monoclinic ZrO2, F_{i}-H_{i}, in its lowest form at each charge by HSE06 hybrid DFT (remark: the pair may not be bound; not checked against measurements) -> thermodynamic transition level ε(0/-2) relative to the valence band maximum at a hydrostatic volumetric strain of -1.5% 4.396 eV, thermodynamic transition level ε(0/-2) relative to the valence band maximum at a hydrostatic volumetric strain of +1.5% 4.392 eV, CTL (0/-2) referenced to the valence band edge, +2% in-plane biaxial strain on (001) 4.278 eV, (0/-2) charge transition level above the VBM at -1% strain under uniaxial stress along [100] 4.431 eV, (0/-2) charge transition level above the VBM at +1% strain under uniaxial stress along [100] 4.344 eV
the aqueous conversion of [Pb(C2H6O7P2)(H2O)3] (roughly square pyramidal, singlet, ligand bound by 2 phosphoryl O, protonated at alcohol O and phosphoryl O ×2) to [Pb(C2H6O7P2)(H2O)] (trigonal pyramidal, singlet, ligand bound by 2 phosphoryl O, protonated at alcohol O and phosphoryl O ×2), balanced by liquid water; ligand, in any protonation state: 1-hydroxyethane-1,1-diphosphonate by ωB97M-V/SMD//B3LYP-D4 with no outer waters (remark: not checked against measurements) -> standard Gibbs free energy change at 25 °C -11.0 kJ mol⁻¹
the reaction CHNH2* → CHNH* + H* on Al/Co-terminated CoAl(110) by harmonic transition-state theory on r2SCAN+rVV10//rev-vdW-DF2 (remark: the same calculation in rev-vdW-DF2 missed its lab check on barriers; the slab's lower magnetic state isn't used) -> log10 of the forward rate coefficient in s⁻¹ at 200 °C 6.2, log10 of the forward rate coefficient in s⁻¹ at 300 °C 7.5, log10 of the forward rate coefficient in s⁻¹ at 400 °C 8.4, log10 of the reverse rate constant in s⁻¹ at 300 °C, per site at unit coverages -3.0
cubic Al in Fm-3m, in shear on (110) along [001], other stresses relaxed by r2SCAN meta-GGA (remark: past the first instability in r2SCAN) -> true shear stress at a shear strain of 21% 8.83 GPa, true shear stress at a shear strain of 24.5% 9.62 GPa, true shear stress at a shear strain of 28% 10.1 GPa, true shear stress at a shear strain of 31.5% 10.3 GPa, true shear stress at a shear strain of 35% 10.0 GPa
polar Pca2₁ Hf0.5Zr0.5O2 containing Mg on 3.12% of cation sites together with compensating O-site vacancies on 1.56% of O sites, clamped to the polar phase's (111) plane at -1% biaxial strain, in its own lowest orientation, one quasi-random Zr16Hf15MgO63 cell by r2SCAN+rVV10 (remark: not checked against measurements) -> total energy difference with respect to the Pca2_1 ferroelectric film 0.0 meV per formula unit
amorphous SiO2 with 4.1 OH per nm², inhibitor layer of CF3COOH (bound by CF3COOH + OH* → C2O2F3* + H2O), 1.45 nm² cell by HSE06-D3(BJ)//r2SCAN+rVV10 (remark: r2SCAN+rVV10 missed its lab check on layers' densities and losses; one patch of a glass that a learned potential made; the slab has a lower form) -> reaction energy per added molecule from 0 to 0.7 per nm² -0.09 eV, reaction energy per added molecule from 0.7 to 1.4 per nm² 0.27 eV, reaction energy per added molecule from 1.4 to 2.1 per nm² 0.21 eV, reaction energy per added molecule from 2.1 to 2.8 per nm² 0.14 eV, reaction energy per added molecule from 2.8 to 3.4 per nm² 0.38 eV, reaction energy per added molecule from 3.4 to 4.1 per nm² 0.99 eV
reaction Cu(CH3CH(CH2)CH3)* + H* → Cu* + CH3CH(CH3)CH3* on Al-terminated θ-CuAl2(001) by r2SCAN+rVV10//rev-vdW-DF2 (remark: this method puts whole depositions too far uphill; the surface itself rearranges) -> ΔE of reaction with adsorbates at infinite separation -0.55 eV
amorphous indium-zinc oxide (5:1 In:Zn), O atom (bonded to 4 In at 2.17 to 2.31 Å) (the lower in coupling of 2 such), defect-free, quenched sample 2 by HSE06 on r2SCAN geometries (remark: such values missed their lab check; a learned potential made the glass) -> C_Q(¹⁷O) -2.55 MHz
gaseous MoH2Cl, name: chlorodihydridomolybdenum by binary-encounter-Bethe (BEB) theory on Hartree-Fock orbitals with an ωB97M-V threshold (remark: not checked against measurements; Hartree-Fock's electronic state may differ from DFT's) -> Maxwellian electron-impact ionization rate coefficient at Te = 2 eV 2.4e-16 m³/s, Maxwellian electron-impact ionization rate coefficient at Te = 3 eV 2e-15 m³/s, Maxwellian electron-impact ionization rate coefficient at Te = 5 eV 1.3e-14 m³/s, Maxwellian electron-impact ionization rate coefficient at Te = 10 eV 6.8e-14 m³/s
rhombohedral GaInZnO4 in R3m, point defect Nb_{Zn}, ordered model, charge +3, no free-carrier scattering, 1e20 defects/cm³, averaged over directions by r2SCAN + T-matrix and Boltzmann transport (remark: this method missed its lab check on dopants that give free carriers; the defect's scattering is probably a little low; the real, disordered material conducts heat much less well) -> 200 K lattice thermal conductivity 27.1 W/m·K, 400 K lattice thermal conductivity 13.2 W/m·K, 600 K lattice thermal conductivity 8.95 W/m·K
MIM capacitor stack with an amorphous Al2O3 dielectric, TiN(001) electrodes and 5.2 added O atoms per nm², interface 1 by HSE06 hybrid DFT (remark: one small model of the interface; this method failed its lab check on electron barriers) -> p-type Schottky barrier height (Fermi level to oxide VBM) 2.01 eV
orthorhombic GeAsSe in Pnna, point defect Mo_{i} by DD-RSH-CAM (remark: this charge state isn't settled) -> nearest-neighbor Mo-Se distance (charge state +3) 2.57 Å, nearest-neighbor Mo-Ge distance (charge state +2) 2.59 Å, nearest-neighbor Mo-Ge distance (charge state +1) 2.45 Å, nearest-neighbor Mo-Ge distance (charge state 0) 2.47 Å, nearest-neighbor Mo-Ge distance (charge state -1) 2.44 Å, nearest-neighbor Mo-Ge distance (charge state -2) 2.49 Å
tetragonal (P42/nmc) HfO2 with V on 6.25% of the cation sites and N on 3.12% of the anion sites, stress-free, one quasi-random Hf30V2O62N2 cell by r2SCAN meta-GGA (remark: the same calculation in r2SCAN+rVV10 missed its lab check; the tetragonal cell is distorted, and is tetragonal only on average; functionals disagree widely) -> one third of the trace of the static dielectric tensor at fixed strain 46.8, smallest principal component of the clamped static dielectric tensor 20.0, intermediate principal static dielectric constant (strain-clamped) 56.1, largest principal low-frequency dielectric constant, clamped (fixed strain) 64.4
NH3* → NH2* + H* on acac-precovered Ir(111) (3.1 acac/nm²), 1.61 nm² cell, acac: acetylacetonate by rev-vdW-DF2 (remark: this method missed its lab check on clean surfaces' barriers; the layer rearranges into a higher form than its reference, and a lower one may exist; the layer has a lower arrangement that the search missed; the layer rearranges into a lower form than its reference; the search may have missed a lower arrangement of the layer) -> activation energy (Ea) relative to the adsorbed reactant state 1.22 eV
dissociation of CFBrI2⁻ into CFBrI⁻ and I in the gas phase by ωB97M-V//ωB97X-D3(BJ) (remark: not checked against measurements) -> ΔE of dissociation at 0 K 1.14 eV
amorphous In-Ga-Zn oxide (In:Ga:Zn = 3:2:1), O atom (bonded to 2 In and 1 Ga; 2.94 Å from the defect) at an O vacancy (charge +2; the missing O was bonded to 2 In, 1 Ga and 1 Zn; nearest metals Zn at 2.5 Å, In at 2.8 Å, Ga at 2.8 Å, In at 3.3 Å and In at 3.5 Å) by r2SCAN meta-GGA (remark: such values missed their lab check; a learned potential made the glass; includes a lasting rearrangement of the glass) -> C_Q(¹⁷O) 5.90 MHz, asymmetry ηQ of the quadrupole coupling tensor 0.83
AlMeCl2 adsorbed on bare Mo(110), coverage 0.89 per nm², intact by r2SCAN+rVV10 (remark: at best metastable, as a reacted form is lower in r2SCAN+rVV10) -> shortest bond from adsorbate Al to surface Mo 2.63 Å, shortest bond from adsorbate Cl to surface Mo 2.54 Å, largest Δd(Al-Cl) on adsorption 0.359 Å, largest Δd(Al-C) on adsorption 0.023 Å, largest Δd(C-H) on adsorption 0.003 Å
reaction Co(acac)2(g) + SiHCl3(g) + 2 H2(g) → CoSi(s) + 2 CH3CCH(g) + C2H4(g) + 2 CO(g) + 3 HCl(g) + 2 H2O(g), acac: acetylacetonate by rev-vdW-DF2 (remark: this method missed its lab check, putting depositions too far uphill) -> electronic contribution to the reaction energy 7.17 eV, ΔG_rxn (200 °C, each gas at 1 bar) 2.15 eV, ΔG_rxn (300 °C, each gas at 1 bar) 1.17 eV, ΔG_rxn (400 °C, each gas at 1 bar) 0.21 eV
PhSH adsorbed on bare α-MoO3(010), coverage 0.77 per nm², intact by HSE06-D3//r2SCAN+rVV10 (remark: not checked against measurements; the gap nearly closes, so it's sensitive to the cell and method) -> electronic adsorption energy ΔE_ads, exothermic negative -0.49 eV
bare Co(0001), surface Co atom (bonded to 9 Co, and to S of the adsorbate; 0.1 Å above the adsorbate-free surface's top heavy atom; one of 2 alike) beside reacted BuSH (split into C4H9S (on Co) and H (on Co)), coverage 1.19 per nm² by r2SCAN+rVV10 (remark: other products may be lower) -> length of the shortest cobalt–cobalt bond 2.41 Å, longest Co–Co bond length 2.62 Å, Co(surface)-S(adsorbate) bond distance 2.25 Å
Ge(111) surface covered with adsorbed hydrogen, reaction GeH2(g) + H* → GeH3* (insertion in a surface bond) at a surface Ge atom, 1.25 nm² cell by RPBE//r2SCAN+rVV10 (remark: not checked against measurements; a barrierless path may exist) -> activation barrier relative to the adsorbed state 0.04 eV, apparent activation energy (TS relative to the separated reactants) -0.28 eV, reverse barrier 1.49 eV
monoclinic HfO2, point defect Co_{i}, net spin 2 μB at charge +3 and 1 μB at charge +2 by r2SCAN meta-GGA (remark: such energies were too low in their lab check) -> vertical emission energy for recombination of a conduction band electron with the defect in charge state +3 3.23 eV
amorphous In-Ga-Zn-O (In:Ga:Zn = 1:3:6), O atom (neighbours Zn at 1.86 Å (which has 4 O), Zn at 1.90 Å (4 O), Zn at 1.92 Å (4 O)), defect-free, quenched sample 1, 1 eV broadening, energy scale calibrated to ZnO's measured peak by r2SCAN with a full core hole (remark: not checked against measurements; a learned potential made the glass) -> O K-edge XAS peak cross-section (1st of 3 peaks) 0.88 Mb, σ_peak (O K-edge, 2nd of 3 peaks) 0.84 Mb, σ_abs at the 3rd of 3 O K-edge peaks 0.48 Mb
amorphous In-Ga-Zn-O (In:Ga:Zn = 3:1:2), H atom (of a hydroxyl; nearest O at 0.979 and 2.93 Å; its O has In at 2.14 Å (which has 6 O), In at 2.19 Å (6 O)) at interstitial H (charge -1; as a hydroxyl; nearest metals Zn at 2.2 Å, In at 2.4 Å, In at 2.6 Å, In at 2.7 Å and Ga at 3.0 Å) by r2SCAN meta-GGA (remark: such values missed their lab check, which had only other elements; a learned potential made the glass; metals trap two of the electrons, and in HSE06 such forms are almost never as stable as charge +1) -> ²H quadrupole coupling C_Q (eQV_zz/h) 0.257 MHz, asymmetry ηQ of the quadrupole coupling tensor 0.08
(2×2)-O/Ru(0001) (0.25 ML, hcp hollow), Si atom (in H4NSi3; bonded to H and N, and to O and 2 Ru of the surface; one of 2 alike) of reacted trisilylamine (split into H4NSi3 (on O and Ru) and 5 × H (on Ru)), coverage 0.99 per nm² by PBEsol ΔSCF on r2SCAN+rVV10 geometries (remark: not checked against measurements; other products may be lower) -> Si 2p3/2 core-level shift (CLS) referenced to Si coordinated by 3 H and N in gas-phase SiH3(NSi2H6), aligned to the vacuum level by adding the adsorbate-free surface's work function -0.86 eV
Si-I, Zn_{Si}-Ni_{i}, net spin 2 μB at charge 0 and 1 μB at charge -1 by r2SCAN meta-GGA (remark: the spin is unsure; such values missed their lab check) -> ΔE_rel at q = 0, initial geometry q = -1 0.08 eV, Huang–Rhys factor for lattice relaxation after the charge-state change -1 → 0, evaluated in charge state 0 4.3, energy of the effective phonon mode at charge 0, 1D configuration coordinate for the 0/-1 transition 18 meV, ΔE_rel at q = -1, initial geometry q = 0 0.08 eV, Huang–Rhys factor for lattice relaxation after the charge-state change 0 → -1, evaluated in charge state -1 4.3, energy of the effective phonon mode at charge -1, 1D configuration coordinate for the 0/-1 transition 18 meV
perovskite CaTiO3 with 1 substitutional Al_Ti and 1 interstitial H in 8 formula units, lowest arrangement found, stress-free, space group P1, pseudocubic axes a ≤ b ≤ c by DFT-LDA (remark: not checked against measurements) -> cell parameter a 3.757 Å, unit-cell dimension b 3.767 Å, length of lattice vector c 3.769 Å, cell volume per formula unit 53.32 Å^3, average bond angle at the anions bridging octahedra 153.0 °, max. cell-angle deviation from 90° 1.4 °
α-Al2O3, point defect Mn_{Al}, charge +1, 3 unpaired electrons by r2SCAN meta-GGA -> nearest-neighbor Mn–O distance (3 O atoms) 1.87 Å, Mn–O stretching force constant for the 3 nearest O neighbors 9.6 eV/Å², interatomic distance r between Mn and its 4th–6th closest O atoms 1.93 Å, k_stretch(Mn–O) for the 4th–6th nearest O 6.2 eV/Å²
a free-standing (101) film of 4 cation layers cut from anatase (I41/amd) TiO2, 2×1 cell, with 5 H2O taken up on each face per 39 Å² cell by r2SCAN on r2SCAN+rVV10 geometries (remark: not checked against measurements; these methods wrongly put other TiO2 phases below rutile) -> relative energy (bulk P42/mnm rutile plus free H2O at 0 K taken as zero) -323.9 meV per cation, energy of the bulk counterpart above bulk rutile (P42/mnm) -42.5 meV per cation
gas-phase dissociative ionization e⁻ + tBu → Me2C=CH2 + H⁺ + 2 e⁻, parent molecule: tert-butyl radical by r2SCAN-D4//ωB97X-D3(BJ) (remark: not checked against measurements) -> thermodynamic energy threshold E_thr at 0 K 15.35 eV
single Au adatom on suspended single-layer 1H-MoS2 in which one vertical S pair is replaced by O, where it lands by r2SCAN+rVV10 (remark: this method missed its lab check) -> d⊥ from the sheet mid-plane 3.50 Å
fourth intermediate in the aqueous cleavage of the Si-N bond of Si(NH2)2F-NHSiH3 (a cluster model of silicon nitride) by water (helped by H3PO4), 3 further explicit waters, etchant at 1 mol/L, associative path; at this point: adduct by ωB97M-V/SMD//B3LYP-D4 -> WBI(Si–N_leaving) 0.62, net atomic charge of the silicon centre from intrinsic atomic orbitals 1.79 e, IAO atomic charge on the departing N atom -1.15 e